crystal; symmetry; system; theory; remark; result; observed
Ba3TiSn2O9; P-3m1; -; PBEsol; -; "shear modulus (Hill average) 101.1 GPa; Young's modulus (Hill average) 250.7 GPa; elastic constant C11 296.8 GPa; elastic constant C12 94.13 GPa; elastic constant C13 92.04 GPa"; -
Cd5S2Se3; R3m; -; PBEsol; -; lowest optical phonon at the zone centre (negative if imaginary) 24.81 cm⁻¹; -
Hf2TaC2N; I4mm; -; r²SCAN; -; resistivity times mean free path, ρλ (along c) 19.13 10⁻¹⁶ Ω m²; -
CdMgSSe; P-4m2; -; PBEsol; -; electron effective mass 0.16 electron masses; -
CdSc2InN; P4/mmm; -; HSE06; -; formation energy -0.75 eV per atom; -
Mn3Ge; I4/mmm; (100) plane strained biaxially by -0.5%; r²SCAN; not the ground state; magnetic moment 2.35 μB per atom; unstrained Mn3Ge (D0_22, I4/mmm): saturation moment per atom 0.23 μB (298 K, composition Mn3.4Ge)
CaSc2SnO6; R3; -; HLE16; -; electron effective mass 1.39 electron masses; -
YAu3Ge; P4mm; -; r2SCAN+SOC; -; formation energy -0.53 eV per atom; -
CsRbSbF5; Amm2; -; PBEsol; -; formation energy -2.63 eV per atom; -
tetragonal cesium strontium chloride; -; -; BEEF-vdW; -; formation energy -2.52 eV per atom; -
RbHgScF6; P312; uniaxial ε_[11-20] = +2.4%, ε_⊥ = 0; HSE06; -; theoretical band gap 5.36 eV; -
ZnMg3SeTe3; Pmm2; -; PBEsol; -; theoretical band gap 1.49 eV; -
Ag2Ga2S3Te; C2; (010) plane strained biaxially by +0.75%; HSE06; without LO-TO splitting; highest zone-center phonon 342 cm⁻¹; -
MoTeS4; P2/m; +3% (100) biaxial strain, out-of-plane dimension fixed; rVV10; doubtful: it relaxed to a cell whose proportions differ from the given one's by over 8%; "density of states within about 0.2 eV of the Fermi level 0.561 states/eV per atom; spin polarisation near the Fermi level -5.36 %; largest spin moment on one atom 0.428 μB; energy relative to the unstrained cell 17.37 meV/atom; mean in-plane stress, positive in tension 3.820 GPa"; -
Pt3Ag2Cu; P-3m1; -1% uniaxial strain along [11-20]; EAM (force field); without LO-TO splitting; highest zone-center phonon 234 cm⁻¹; -
LiLa2TaO6; P21/c; -; PBEsol; without LO-TO splitting; highest zone-center phonon 725 cm⁻¹; -